Calculated properties

Task: estimate the DFT-HSE06 result for Ho2Hf2O7 (Fd-3m) (remark: 4f levels left out).
Answer: computed least direct gap 4.56 eV and computed band gap with spin-orbit coupling 4.47 eV

Q: What does DFT-r2SCAN give for PrCuGe2 (Cmcm)?
A: The density is 7.42 g/cm³, the energy above competing phases is 0 meV/atom and the states at Fermi level is 0.22 per eV per atom.